We ran HSE06 on interstitial Cu at the Σ5 (001) twist grain boundary in diamond-cubic Si (q = +1, 1 solute atom per 1.48 nm²) (remark: not checked against measurements; no finite-size charge correction) and found that its solute trapping energy at the most stable trap site relative to an interstitial site in bulk Si, negative if trapped is -0.61 eV.